formula; space group; case; method; remark; result
CaCd2P2; P-3m1; (10-11) surface, ending in Cd over P; r²SCAN; -; outer atoms move out from slab middle (Cd) -0.41 Å
Al8Cr4Nd; I4/mmm; (110)-oriented surface, terminated by half a layer of Cr over 2 Al; r²SCAN; -; work function 4.26 eV
PrCuSb2; P4/nmm; (100) surface, ending in PrCuSb2 over PrCuSb2; r²SCAN; -; tensile surface stress averaged over directions 0.6 N/m
Zn3Rb2S4; Ibam; (011)-oriented surface, terminated by ZnS over Rb, from the bulk band edges; HSE06; -; electron affinity 2.17 eV
AgBi3O10P2; P1; N-on-O substitution, site 1a at 0.21 0.51 0.73; r²SCAN with HSE06 band edges; further charges may be stable; "zero phonon line (electron capture at charge 0) 2.51 eV; relaxation energy (electron capture at charge 0) 0.99 eV; mean phonon energy (electron capture at charge 0) 55 meV; classical barrier to nonradiative capture (electron capture at charge 0) 0.58 eV; emission peak if radiative (electron capture at charge 0) 1.51 eV; emission width at 300 K (electron capture at charge 0) 0.62 eV"
chalcopyrite GaCuTe2; I-42d; (110)-oriented surface, terminated by GaCuTe2 over GaCuTe2; r²SCAN+rVV10; -; tensile surface stress averaged over directions 0.4 N/m
BiSrO2Br; Cmcm; O vacancy; r²SCAN with HSE06 band edges; further charges may be stable; "unpaired electrons (charge +2) 0.00; unpaired electrons (charge 0) 0.00; unpaired electrons (charge -1) 1"
ordered Sn0.25Ge0.75O2; Immm; Sb-on-Ge substitution, site 4f at 0.25 0.5 0, in the growth that favours it most; r²SCAN with HSE06 band edges; further charges may be stable; "formation energy with Fermi level at valence band top (charge +1) -2.46 eV; formation energy with Fermi level at valence band top (charge 0) 0.80 eV"
ordered Ge0.25Si0.75; P-4m2; neutral Si vacancy, site 2g at 0 0.5 0.25, Si-rich; r²SCAN; -; unrelaxed formation energy 3.81 eV
RhCo2La6; P-31m; -; r²SCAN+rVV10; -; "exfoliation energy 52.8 meV/Å²; exfoliation energy 253 meV/atom; exfoliation energy from a better stacking 58.4 meV/Å²; layer states at Fermi level 0.87 per eV per atom; layer work function 2.69 eV"
Co2PrP2; I4/mmm; (103)-oriented surface, terminated by Co over P; r²SCAN; 4f moments left out; moment within spheres of topmost atoms (Co) 1.15 μB
(V0.875Fe0.125)2O3; C2/c; random solid solution; r²SCAN+U; -; "mixing energy 6.0 meV/atom; interaction parameter 0.138 eV per shared site; density 4.94 g/cm³; volume above Vegard's law 0.1 %"
InAl2As3; Cc; interstitial Al; HSE06; further charges may be stable; "transition level above valence band (+3/+2) 0.89 eV; transition level below conduction band (+3/+2) 1.14 eV; transition level above valence band (+2/+1) 1.21 eV; transition level below conduction band (+2/+1) 0.83 eV; transition level above valence band (+1/0) 2.02 eV; transition level below conduction band (+1/0) 0.01 eV"
SrSnO3; Imma; (011) surface, ending in O over Sn and, on the other side, ending in Sr over 2 O; r²SCAN; -; "mean surface energy 1.80 J/m²; filled surface states above valence top 0.83 eV; mean tensile surface stress averaged over directions -0.1 N/m"
monoclinic ZrO2; P21/c; Cl on O's site next to a vacancy of Zr; HSE06; "Cl_O–v_Zr(0) can rearrange into a lower defect; the host may rearrange around Cl_O–v_Zr(0); Cl_O–v_Zr can rearrange into a lower defect"; "metastable transition level above valence band (0/-1) 1.35 eV; metastable transition level below conduction band (0/-1) 3.86 eV"
La2GeS; I4_1/amd; (101)-oriented surface, terminated by LaS over LaGe; r²SCAN+rVV10; -; surface energy 1.04 J/m²
YSc3O6; Ia-3; Mg on Y's site; r²SCAN with HSE06 band edges; -; "zero phonon line (electron capture at charge 0) 4.49 eV; relaxation energy (electron capture at charge 0) 1.20 eV; mean phonon energy (electron capture at charge 0) 55 meV; lower bound on the Huang Rhys factor (electron capture at charge 0) 21.7; classical barrier to nonradiative capture (electron capture at charge 0) 2.26 eV; emission peak if radiative (electron capture at charge 0) 3.29 eV"
Pd2MnZn2O8; C2/m; (310)-oriented surface, terminated by O over O, from the bulk band edges; r²SCAN; -; ionization potential 7.55 eV
chalcopyrite Ga0.5Al0.5As; -; As self-interstitial; r²SCAN with HSE06 band edges; -; "unpaired electrons (charge +1) 0.00; unpaired electrons (charge 0) 1; unpaired electrons (charge -1) 0.00"
AuCa3; Pnma; (010)-oriented surface, terminated by Ca over CaAu; r²SCAN; -; surface energy 0.53 J/m²
ZnTe; F-43m; Sn_i migration, zinc-blende, net charge 0; r²SCAN; -; migration barrier (in all three dimensions) 0.35 eV
S-phase Al2CuMg; -; (001)-oriented surface, terminated by MgCu over Al and, on the other side, terminated by Al over Al; r²SCAN; -; "mean surface energy 1.45 J/m²; mean tensile surface stress averaged over directions 0.6 N/m"
LiNO3·3H2O; Cmcm; (110)-oriented surface, terminated by H over OH, from the bulk band edges; r²SCAN+rVV10; -; electron affinity 2.73 eV
AlCuTe2; Pm; (001)-oriented surface, terminated by Te over CuAl, from the bulk band edges; r²SCAN+rVV10; -; electron affinity 3.48 eV